DFT results

When the Fe_{Mo} defect in 2H-MoSe₂ (1 in 8) is calculated with PBE+D3(BJ), the a-axis length is 3.280 Å, the cell length c is 12.66 Å, the avg. dopant–NN distance (6 neighbors) is 2.454 Å and the change in cell volume per atom is -0.348 %.
When K2BiPb3 in R-3m is calculated with DFT-LDA (remark: doubtful: it includes the strain energy of another functional's geometry), the mixing energy relative to KBi₂ and KPb₂ in the Fd-3m structure is 2.064 meV per atom.
We ran SevenNet-0+D3(BJ) (machine-learned potential) on orthorhombic CdLi₅NaCl₈ in Immm and found that its transverse elastic wave velocity in the polycrystal is 2.671 km/s and its Debye temperature from elastic constants is 334.3 K.
We ran DFT (PBEsol) on the neutral V_{C} defect (next to 6 Ti) in rhombohedral Ti₃WC₄ in R-3m (32-atom cell) and found that its density of states within about 0.4 eV of the Fermi energy is 0.322 states/eV per atom.
We ran DFT (PBEsol) on the (110) facet of zinc-blende GaN (9.5 Å film) and found that its conduction band minimum below the vacuum level is 4.25 eV. In experiments on GaN (wurtzite, P63mc), the electron affinity is 4.1 eV (298 K).
We ran DFT (PBEsol) on monoclinic ordered Mg₀.₂₅Zn₀.₅Cd₀.₂₅O in Pm and found that its formation enthalpy is -1.66 eV/atom.
We ran DFT (PBEsol) on triclinic Ge₂SiCN₄O₂ in P1 and found that its conduction-band effective mass is 0.58 m0.
When the (100) facet of tetragonal ordered CdS₀.₄Se₀.₄Te₀.₂ in I-4m2 (8.6 Å film) is calculated with r2SCAN+rVV10 (remark: doubtful: it includes the strain energy of another functional's geometry), the E_surf is 0.46 J/m^2.
When the neutral Se_{Te} defect in trigonal TiSeTe in P-3m1 (under +1% of biaxial strain in the (0001) plane (on the ordered crystal's own axes), 24-atom cell, from the pure elements) is calculated with PBE+D3(BJ), the energy of formation is -0.48 eV.
When the (001) surface of Hf3C2N in I4/mmm (20.6 Å film) is calculated with DFT (r2SCAN) (remark: doubtful: it includes the strain energy of another functional's geometry), the E_surf is 1.96 J/m^2.
When hexagonal ordered Pd₃Zn₀.₅Hg₀.₅ in P-6m2 is calculated with DFT-LDA, the D_calc is 12.87 g/cm^3, the avg. NN distance rNN is 2.713 Å, the a-axis length is 5.470 Å, the cell length c is 4.506 Å, the mean nearest-neighbour (NN) distance of zinc for a coordination number of 12 is 2.739 Å and the mean nearest-neighbour (NN) distance of mercury for a coordination number of 12 is 2.749 Å.
We ran DFT (r2SCAN) on the (010) facet of monoclinic VNbO₅ in Cm (7.4 Å film) and found that its E_vac − E_VBM is 7.27 eV.
When the (100) facet of orthorhombic RuWO₄ in Cmmm (13.6 Å film) is calculated with DFT (PBE), the density of states within about 0.2 eV of the Fermi energy is 0.591 states/eV per atom.
We ran DFT (r2SCAN) on a neutral Zr vacancy in ZrTi3N4 in Pm-3m (32-atom cell, from the pure elements) and found that its energy of formation is 3.53 eV.
We ran hybrid DFT (HSE06) on InN and found that its computed band gap is 0.76 eV. Experimentally, it has a band gap of 0.7 eV (approximate).
We ran r2SCAN+D3(BJ) on a freestanding sheet of monoclinic GaIn₅Se₆ in Cm (2 layers) (remark: doubtful) and found that its conduction band minimum below the vacuum level is 4.28 eV.